| Compound | Symmetry | Functional | Net magnetic moment [μB per atom] |
|---|---|---|---|
| VMnO₄ | Cmmm | r2SCAN | 0.67 |